Simulation summary

Q: What does r2SCAN give for hexagonal NPdTi$_{2}$ (P6$_{3}$/mmc)?
A: The ⟨V$_{Bader}$⟩(Ti) is 9.4 Å³, the ⟨V$_{Bader}$⟩(Pd) is 20.9 Å³ and the ⟨V$_{Bader}$⟩(N) is 11.1 Å³.

Q: What does r2SCAN give for monoclinic As$_{2}$NZr$_{6}$ (C2/m)?
A: The ⟨V$_{Bader}$⟩(Zr) is 17.8 Å³, the ⟨V$_{Bader}$⟩(As) is 24.1 Å³ and the ⟨V$_{Bader}$⟩(N) is 12.5 Å³.

Q: What does r2SCAN+rVV10 give for orthorhombic C$_{10}$H$_{18}$N$_{4}$O$_{3}$ (Cmcm)?
A: The ⟨V$_{Bader}$⟩(C) is 9.1 Å³, the ⟨V$_{Bader}$⟩(H) is 4.5 Å³, the ⟨V$_{Bader}$⟩(O) is 18.9 Å³ and the ⟨V$_{Bader}$⟩(N) is 12.7 Å³.

Task: estimate the r2SCAN+rVV10 result for monoclinic S$_{6}$Te$_{2}$Zr (C2/m).
Answer: ⟨V$_{Bader}$⟩(Zr) 12.6 Å³, ⟨V$_{Bader}$⟩(Te) 19.1 Å³ and ⟨V$_{Bader}$⟩(S) 28.2 Å³

Task: estimate the r2SCAN result for B20 rhenium monosilicide.
Answer: ⟨V$_{Bader}$⟩(Re) 16.2 Å³ and ⟨V$_{Bader}$⟩(Si) 10.9 Å³

Q: What does r2SCAN give for hexagonal CuLa$_{3}$Mg$_{3}$Pt$_{2}$ (P-62m)?
A: The ⟨V$_{Bader}$⟩(La) is 23.8 Å³, the ⟨V$_{Bader}$⟩(Mg) is 9.5 Å³, the ⟨V$_{Bader}$⟩(Pt) is 36.5 Å³ and the ⟨V$_{Bader}$⟩(Cu) is 39.7 Å³.

Q: What does r2SCAN give for tetragonal Al$_{2}$InRh$_{3}$ (P4/mmm)?
A: The ⟨V$_{Bader}$⟩(Rh) is 20.2 Å³, the ⟨V$_{Bader}$⟩(In) is 15.2 Å³ and the ⟨V$_{Bader}$⟩(Al) is 5.1 Å³.

Task: estimate the r2SCAN result for tetragonal Ag$_{2}$LaO$_{2}$PuSe$_{2}$ (P4mm).
Answer: ⟨V$_{Bader}$⟩(Ag) 18.9 Å³, ⟨V$_{Bader}$⟩(La) 19.5 Å³, ⟨V$_{Bader}$⟩(Pu) 19.5 Å³, ⟨V$_{Bader}$⟩(O) 12.7 Å³ and ⟨V$_{Bader}$⟩(Se) 27.2 Å³

Q: What does r2SCAN give for rhombohedral Ag$_{2}$Se$_{2}$Sn (R-3m)?
A: The ⟨V$_{Bader}$⟩(Ag) is 19.4 Å³, the ⟨V$_{Bader}$⟩(Sn) is 22.8 Å³ and the ⟨V$_{Bader}$⟩(Se) is 26.4 Å³.

Q: What does r2SCAN give for monoclinic Al$_{3}$Au$_{2}$La (C2/m)?
A: The ⟨V$_{Bader}$⟩(La) is 22.1 Å³, the ⟨V$_{Bader}$⟩(Au) is 32.9 Å³ and the ⟨V$_{Bader}$⟩(Al) is 10.7 Å³.

Q: What does r2SCAN+rVV10 give for monoclinic Br$_{6}$Ge$_{2}$RbTl (C2/c)?
A: The ⟨V$_{Bader}$⟩(Rb) is 28.3 Å³, the ⟨V$_{Bader}$⟩(Tl) is 31.9 Å³, the ⟨V$_{Bader}$⟩(Ge) is 24.2 Å³ and the ⟨V$_{Bader}$⟩(Br) is 37.8 Å³.

Q: What does r2SCAN give for orthorhombic Hf$_{2}$SnZn$_{2}$ (Cmmm)?
A: The ⟨V$_{Bader}$⟩(Hf) is 16.7 Å³, the ⟨V$_{Bader}$⟩(Zn) is 16.7 Å³ and the ⟨V$_{Bader}$⟩(Sn) is 24.9 Å³.